{"compound": "bare Cu(110)", "system": "surface Cu atom (bonded to 7 Cu, and to O of the adsorbate; 0.1 Å above the adsorbate-free surface's top heavy atom; one of 2 alike) beside the adsorbed product of the step H2O → OH* + H* (H2O dissociates at a bond to H), coverage 0.93 per nm²", "method": "RPBE ΔSCF on r2SCAN+rVV10 geometries", "remark": "the product may have lower forms", "binding energy of the Cu 2p3/2 photoemission line (zero at the Fermi level, calibrated using one measured line) [eV]": 932.20, "EB(Cu 2p3/2) − EB(substrate Cu 2p3/2) [eV]": -0.61}
{"compound": "tungsten semicarbide", "space_group": "P-31m", "system": "diffusion of interstitial O, (001) in-plane, fastest direction overall, O2 gas at 1 bar, extrapolated from infinite dilution assuming no compound forms", "method": "RPBE + harmonic transition-state theory on rescaled r2SCAN geometries and vibrations", "remark": "not checked against measurements", "log₁₀ of the permeability Φ (atoms m⁻¹ s⁻¹) at 100 °C": 2.6, "log₁₀ of the permeability Φ (atoms m⁻¹ s⁻¹) at 400 °C": 9.1, "log₁₀ of the permeability Φ (atoms m⁻¹ s⁻¹) at 800 °C": 12.1}
{"compound": "clean (110) surface of GaAs", "system": "Si atom (in Cl5Si2; bonded to 2 Cl and Si, and to As of the surface) of reacted Si2Cl6 (split into Cl5Si2 (on As) and Cl (on Ga)), surface coverage 0.74 nm⁻²", "method": "PBEsol ΔSCF on r2SCAN+rVV10 geometries", "remark": "not checked against measurements; other products may be lower", "BE(Si 2p3/2) − BE(Si 2p3/2, Si bonded to 3 Cl and Si in Si2Cl6 gas) [eV]": -2.20}
{"compound": "AlN(0001), with three F for every four top Al atoms", "system": "C atom (bonded to 3 H and Al) of intact adsorbed AlMe3, coverage 1.00 per nm²", "method": "HSE06 ΔSCF on r2SCAN+rVV10 geometries", "remark": "its lab check passed, but had no case like this; the slab has an unscreened polarization field; the slab's own field lowers the top's lines by roughly 0.55 eV against the substrate's; a bond of the surface opens", "C 1s core ionization energy (relative to the vacuum level of the surface with no adsorbate, calibrated using one experimental peak) [eV]": 289.28}
{"compound": "the aqueous cleavage of the Si-O bond of Si(CH3)(OH)2-OSiH3 (a cluster model of a low-k organosilicate) by HF2⁻", "system": "6 further explicit waters, etchant at 1 mol/L, associative path", "method": "LC-ωPBE-D3(BJ)/SMD//B3LYP-D4", "remark": "this method missed its lab check; the change with temperature is unreliable", "log10 k (Eyring, per bond, k in s⁻¹, 80 °C, 1 M etchant)": 1.8}
{"compound": "gas-phase reaction CoCp(CO)2 + SiF(OSiH3)3 → CoF(CO)2 + Si(OSiH3)3(cyclo[CHCHCHCHCH])", "system": "second reactant: a molecular model of a fluoride; surface modeled: silica", "method": "ωB97X-D3(BJ)", "remark": "another of the model's groups binds in the highest saddle, which may lie too low", "entropy of the transition state of step 1 in the 2-step triplet path relative to the isolated reactants at 298 K and 1 bar [J/(mol K)]": -208.1, "ΔZPE‡ (triplet path, step 1 of 2, relative to separated reactants) [kJ mol⁻¹]": -5.2}
{"compound": "Si3H8* → SiH3SiH2SiH2* + H* on the Sc/Si-terminated ScSi(010) surface (lattice constants c < a < b)", "method": "RPBE//rev-vdW-DF2", "remark": "not checked against measurements; an adsorbate has partly split", "surface reaction energy ΔE, each adsorbate in its own cell [eV]": -0.34}
{"compound": "an extra Pt atom in amorphous Ta75Si25", "system": "relaxed from the largest voids, mean over sites", "method": "r2SCAN meta-GGA", "remark": "a learned potential made the glass", "Bader charge of Pt at the saddle point of the lowest-barrier hop [e]": -1.79, "Bader volume of Pt at the saddle point of the lowest-barrier hop [Å3]": 21.5, "magnetic moment of Pt at the saddle point of the jump with the lowest migration barrier [Bohr magnetons]": 0, "distance between Pt and the closest neighboring atom at the saddle point of the lowest-barrier jump [Å]": 2.41}
{"compound": "amorphous Ga-Zn-O with Ga:Zn = 1:1", "system": "Zn atom (with a share of the trapped electrons; neighbours O at 1.95, 1.96 and 2.50 Å; nearest metal Ga at 2.34 Å; 2.27 Å from the defect) at interstitial H (charge -1; as a hydroxyl; nearest metals Zn at 2.2 Å, Zn at 2.3 Å, Zn at 2.4 Å, Zn at 2.5 Å and Zn at 2.8 Å)", "method": "r2SCAN meta-GGA", "remark": "such values missed their lab check; a learned potential made the glass; metals trap two of the electrons; includes a lasting rearrangement of the glass", "⁶⁷Zn quadrupole coupling C_Q (eQV_zz/h) [MHz]": 43.2, "EFG tensor asymmetry": 0.47}
{"compound": "cubic diamond (carbon)", "system": "substitutional Se atom (Se_C), spin state with total moment 0 μB for defect charge 0 and 1 μB for defect charge -1, metastable form of the defect at charge 0", "method": "DD-r2SCAN", "remark": "such barriers missed their lab check, and real ones can be far lower", "electron capture barrier Eb (classical, CCD, initial charge state q = 0) [eV]": 0.01, "activation barrier for capture of an electron at charge 0, Marcus model [eV]": 0.00}
{"compound": "NH2/OH/NH-terminated a-Si2N2O (1.7, 3.4 and 3.4 groups/nm², respectively)", "system": "etch step (*NH)2(*O)Si(OH) + HF(g) + NH3(g) → (*NH)(*O)SiF(OH) + *NH2 + NH3(g) (HF breaking the Si-N back bond, with NH3 as the proton's relay), cleavage of the 1.73 Å bond of the Si initially coordinated by O at 1.62 and 1.66 Å and N at 1.70 and 1.73 Å, cell area 1.18 nm²", "method": "r2SCAN+rVV10", "remark": "not checked against measurements; a proton is already shared or passed in the adsorbed state; one patch of a glass that a learned potential made; one site of one small amorphous model; the surface is metastable, as it has a lower form", "co-adsorption energy of the two reactant molecules (negative if bound) [eV]": -1.86}
{"compound": "amorphous In-Ga-O with In:Ga = 1:5", "system": "O atom (bonded to 3 Ga; 2.50 Å from the defect) at interstitial H (charge -1; as H on metal; nearest metals Ga at 1.5 Å, Ga at 2.3 Å, Ga at 2.9 Å, Ga at 3.3 Å and In at 3.4 Å)", "method": "HSE06 on r2SCAN geometries", "remark": "such values missed their lab check; a learned potential made the glass; usually not the lowest form at this charge", "oxygen-17 quadrupolar coupling C_Q [MHz]": 6.04}
{"compound": "an extra Li atom in amorphous W2C", "system": "relaxed from the largest voids, mean over sites", "method": "PBEsol on r2SCAN geometries", "remark": "not checked against measurements; a learned potential made the glass; the glass settled further at some sites", "heat of solution relative to bulk Li [eV]": -0.11}
{"compound": "SiH4(ads) → SiH3(ads) + H(ads) on Mo(110) at an I precoverage of 6.2 nm⁻²", "system": "cell cross-section 1.12 nm^2", "method": "harmonic transition-state theory on optB88-vdW//rev-vdW-DF2", "remark": "the same calculation in rev-vdW-DF2 missed its lab check on clean surfaces' barriers; the layer rearranges into a higher form than its reference, and a lower one may exist; it may split as it lands; the saddle is mainly another motion than the bond's breaking", "log10(kf/s⁻¹) at 200 °C": 13.0, "log10(kf/s⁻¹) at 300 °C": 13.1, "log10(kf/s⁻¹) at 400 °C": 13.1}
{"compound": "alpha-gallium(III) nitride", "system": "defect pair of a Mn dopant on a Ga site and the N vacancy (Mn_Ga–V_N), spin state with total moment 4 μB for defect charge +1 and 5 μB for defect charge 0, metastable form of the defect at charge +1", "method": "r2SCAN meta-GGA", "remark": "such energies were too low in their lab check", "classical (Franck-Condon) emission energy for radiative electron capture at charge +1 [eV]": 1.05, "Franck-Condon photoionization energy for electron release from charge 0 [eV]": 2.32, "vertical photoionization energy for hole emission from charge state +1 [eV]": 1.31}
{"compound": "gas-phase ion-pair formation e⁻ + Mg(EtCp)(NH2) → Mg(EtCp)⁺ + NH2⁻ + e⁻", "method": "CCSD(T)//ωB97X-D3(BJ)", "remark": "not checked against measurements", "thermodynamic threshold (T = 0 K) [eV]": 9.30}
{"compound": "O vacancy near the amorphous La2O3/amorphous SiO2 interface", "system": "1.8 Å into the amorphous La2O3 from interface 1, total charge 0, reaction: the O vacancy + H2 → 2 H on its cations", "method": "RPBE", "remark": "one path at one site in one model; the top is that of the reactants' approach, before the bond breaks; the products have a lower arrangement; a lower spin state wasn't relaxed; not checked against measurements", "Ea,rev [eV]": 2.41}
{"compound": "HfO2", "space_group": "Pca21", "system": "Ti on Hf's site next to interstitial H, charge +2, spin 1/2, about C1 symmetry, nucleus: Hf with 7 O at 2.11 to 2.22 Å, 2.16 Å from the atom with the most spin", "method": "DD-PBE0 on HSE06 geometries", "remark": "hardly checked against measurements for such a metal; the electron may be partly the host's own; the isotropic part lacks core polarization", "isotropic hyperfine coupling constant of ¹⁷⁷Hf [MHz]": -13.2, "¹⁷⁷Hf anisotropic hyperfine parameter b (A∥ = a + 2b) [MHz]": -0.47}
{"compound": "monoclinic ZrO2", "space_group": "P21/c", "system": "Cr on Zr's site, charge +1, spin 1/2, about C1 symmetry, nucleus: O with 1 Cr at 1.84 Å and 2 Zr at 2.11 to 2.13 Å, 1.84 Å from the atom with the most spin", "method": "r2SCAN on HSE06 geometries", "oxygen-17 quadrupole coupling constant (QCC) [MHz]": -3.57, "Voronoi atomic spin population ρ [electrons]": -0.009}
{"compound": "OsAl", "space_group": "Pm-3m", "system": "freestanding (111) thin film (t = 1.12 nm), atomic layers: 13, termination: Al on both faces", "method": "RPBE on rescaled r2SCAN geometries", "density of states at the Fermi level [states/(eV atom)]": 0.857}
{"compound": "α-cristobalite SiO2(101) with 4.9 single silanols per nm²", "system": "band of the Si-O stretch of O bonded to Hf and Si (mixed with the Hf-O stretch of O bonded to Hf and Si; one mode per cell) at the reacting site after the step O-H* + Hf(MeCp)2Me(OMe) → O-Hf(MeCp)Me(OMe)* + MeCpH, 1.6 nm² cell", "method": "DFT (PBEsol)", "remark": "not checked against measurements; the product may have lower forms; rough, from few k-points", "per-cell infrared absorption intensity summed over x and y in the surface plane [km/mol]": 190}
{"compound": "amorphous indium gallium zinc oxide with an atomic ratio of In:Ga:Zn = 10:1:1", "system": "In atom (with a share of the trapped electrons; neighbours O at 2.14, 2.15, 2.17 and 2.30 Å; nearest metal In at 3.00 Å; 1.72 Å from the defect) at an O vacancy (charge 0; the missing O was bonded to 4 In; nearest metals In at 1.7 Å, In at 2.0 Å, In at 2.5 Å, In at 2.9 Å and Zn at 3.7 Å)", "method": "r2SCAN meta-GGA", "remark": "not checked against measurements; a learned potential made the glass; with the core hole its sign may differ", "initial-state In 1s core-level binding energy shift relative to the In average in the defect-free film [eV]": 0.40, "defect-induced initial-state shift in the In 1s binding energy of the same atom [eV]": 0.40}
{"compound": "Ru2Al3", "space_group": "I4/mmm", "system": "freestanding (110) thin film (t = 1.31 nm), number of atomic layers N = 6", "method": "RPBE on rescaled r2SCAN geometries", "remark": "this method missed its lab check on elements' work functions", "electron work function [eV]": 4.43}
{"compound": "amorphous InGaZn4O7 with an amorphous Al2O3 overlayer", "system": "added N atom (bonded to 1 O at 1.54 Å and 3 Al at 1.89 to 1.96 Å; 5.3 Å into the amorphous Al2O3 from the interface) at an O vacancy with added N (charge +1; 5.3 Å into the amorphous Al2O3 from the interface) in a stack", "method": "HSE06 ΔSCF", "remark": "atoms' shifts narrowly missed their lab check; one small model of the interface", "core-level N 1s binding energy (on a scale that puts the mean O 1s line of the amorphous Al2O3 at 531 eV, calibrated to one measured line of each element) [eV]": 399.26}